compound	symmetry	system	method	thickness for an optical density of 3 at 193 nm [nm]	film's refractive index n at 193 nm	film's extinction coefficient k at 193 nm
Hf5Ge3C	P63/mcm	gap: HSE06	r²SCAN, with independent particles	42	1.96	2.49
Ag3Ru4Te8SBr	P21	gap: HSE06	r²SCAN+rVV10 with the gap of HSE06, with independent particles	62	1.63	1.73
triclinic As₂CoFe₂P₄	P1̄, No. 2	gap: HSE06	r²SCAN with the gap of HSE06, with independent particles	32	2.31	3.15
Co4PtGa5	R-3m	gap: HSE06	r²SCAN, with independent particles	40	2.44	2.57
monoclinic Cu₂O₈Pd₃	C2/m, No. 12	gap: HSE06	r²SCAN+U with the gap of HSE06, with independent particles	55	1.58	1.98
orthorhombic Ba₂Fe₄OS₅	Pmc2₁, No. 26	gap: HSE06	r²SCAN with the gap of HSE06, with independent particles	88	2.26	1.18
tetragonal Au₂SnU	I4/mmm, No. 139	gap: HSE06	r²SCAN, with independent particles	56	1.52	1.95
tetragonal Al₅Se₈	P4̄, No. 81	gap: HSE06	r²SCAN+rVV10, with independent particles	51	2.32	2.02
hexagonal Al₃Hf₂Ir	P6₃/mmc, No. 194	gap: HSE06	PBEsol, with independent particles	45	1.99	2.33
trigonal C₃Cl₂Hf₂Zr₂	P3̄m1, No. 164	gap: HSE06	r²SCAN+D4, with independent particles	80	2.17	1.31
orthorhombic Ga₃La₂O₁₀Pd₁₁Th₄	Cmcm, No. 63	gap: HSE06	r²SCAN, with independent particles	94	2.17	1.11
orthorhombic Au₂PtSbSc₃Si₂	Imm2, No. 44	gap: HSE06	r²SCAN with the gap of HSE06, with independent particles	54	1.82	1.97
orthorhombic Cd₂CsMgRbTe₄	Ima2, No. 46	gap: HSE06	r²SCAN+rVV10 with the gap of HSE06, with independent particles	51	1.83	2.08
BiAuO2	P21/m	gap: HSE06	r²SCAN with the gap of HSE06, with independent particles	67	2.15	1.56
tetragonal Hg₃In₆P₅S₄	I4̄m2, No. 119	gap: HSE06	PBEsol, with independent particles	53	1.46	2.04
orthorhombic CuPtY	Pnma, No. 62	gap: HSE06	r²SCAN, with independent particles	62	1.16	1.79
hexagonal GaMgY	P6₃/mmc, No. 194	gap: HSE06	r²SCAN, with independent particles	60	0.77	1.91
hexagonal FePPd	P6̄2m, No. 189	gap: HSE06	r²SCAN, with independent particles	55	2.26	1.90
cubic Ba₄Nb₄O₂₄Pb₃Ti₄	P4̄3m, No. 215	gap: HSE06	r²SCAN, with independent particles	72	2.19	1.44
tetragonal GaIn₄N₅	P4₂/mnm, No. 136	gap: HSE06	r²SCAN+rVV10 with the gap of HSE06, with independent particles	91	2.21	1.15
ScHf2Ir2PtBiSb2	Imm2	gap: HSE06	r²SCAN with the gap of HSE06, with independent particles	40	2.27	2.61
cubic HfIrLuRh	F4̄3m, No. 216	gap: HSE06	r²SCAN, with independent particles	48	1.70	2.22
BaRe2Os4B2	I4/mmm	gap: HSE06	r²SCAN, with independent particles	44	1.51	2.45
delafossite CuCoO2	R-3m	gap: HSE06	r²SCAN+U with the gap of HSE06, with independent particles	64	1.71	1.69